Calculated properties

[r2SCAN+rVV10+SOC] AlGa3AsSb3 [P1, #1], tellurium substituting for antimony (Te_Sb) (site 2 of 3), 1 out of 12 (remark: doubtful: it includes the strain energy of another functional's geometry): energy of substitution = 0.35 eV
[DFT-HSE06] LiNbO3-type nickel titanium trioxide, antimony substituting for nickel (Sb_Ni), 1 out of 8 (remark: not the ground state): energy of substitution = 4.14 eV
[DFT-HSE06] titanium tungsten silicide (TiWSi) [Pnma, #62], magnesium substituting for titanium (Mg_Ti), 1 out of 8: energy of substitution = 1.99 eV
[optPBE-vdW] rubidium thallium sulfide (RbTlS5) [Cm, #8], chlorine substituting for sulfur (Cl_S) (site 3 of 3), 1 out of 20 (remark: doubtful: it includes the strain energy of another functional's geometry): energy of substitution = 0.03 eV
[AM05] strontium calcium copper arsenide (SrCaCu2As2) [P-3m1, #164], tellurium substituting for arsenic (Te_As), 1 out of 8 (remark: doubtful: it includes the strain energy of another functional's geometry): energy of substitution = 0.48 eV
[r2SCAN+rVV10] mercury zinc telluride (Hg2ZnTe3) [P3m1, #156], lithium substituting for mercury (Li_Hg) (site 1 of 2), 1 out of 8: energy of substitution = -1.14 eV
[SevenNet-l3i5 (machine-learned potential)] bismuth indium sulfide (Bi3InS6) [Cmc2_1, #36], phosphorus substituting for sulfur (P_S) (site 1 of 4), 1 out of 24: energy of substitution = 1.11 eV
[r2SCAN+D3(BJ)-ATM] ZnY2GeN4 [Pm, #6], carbon substituting for nitrogen (C_N) (next to 2 Ge), 1 out of 16: energy of substitution = 2.54 eV
[r2SCAN+SOC] titanium gallium nitride (Ti3Ga2N) [P4_132, #213], carbon substituting for nitrogen (C_N), 1 out of 4: energy of substitution = 2.14 eV
[DFT-PBEsol] Y2PtZn5 intermetallic [P2_1/m, #11], nickel substituting for zinc (Ni_Zn) (9-fold site), 1 out of 20: energy of substitution = 0.08 eV
[DFT-r2SCAN] Ir2LaGeP [Cmme, #67], silicon substituting for germanium (Si_Ge), 1 out of 6: energy of substitution = -0.53 eV
[PET-MAD-S 1.6 (machine-learned potential)] Ti3Ru [P4/mmm], Mg substituting for Ti (14-fold site), 1 in 24: energy of substitution = 0.86 eV
[DFT (LDA)] MgScZr2C [P4/mmm], Mn substituting for Mg, 1 in 8 (remark: doubtful: it includes the strain energy of another functional's geometry): energy of substitution = 1.62 eV
[WC] TlHSnF6 [P1, #1], antimony substituting for tin (Sb_Sn), 1 out of 4 (remark: doubtful: it includes the strain energy of another functional's geometry): energy of substitution = 1.78 eV
[r2SCAN+SOC] copper zinc arsenide (CuZnAs) [F-43m, #216], cadmium substituting for zinc (Cd_Zn), 1 out of 8: energy of substitution = 0.29 eV
[r2SCAN+SOC] IrCuAl2 [Fm-3m], Ga substituting for Al, 1 in 16: energy of substitution = 0.87 eV